With hybrid DFT (HSE06), we obtain for CuCd2InS4 (space group I-42m) a computed smallest direct gap of 1.50 eV.